[r2SCAN] Cu (Fm-3m, #225), substitutional-interstitial Al-N pair (Al on the Cu site), 108-site cell, d_pair = 1.85 Å, 4 host neighbors in common, CN(N–Cu) = 5 (remark: not checked against measurements): binding energy of the complex (positive if association is favoured) = 0.380 eV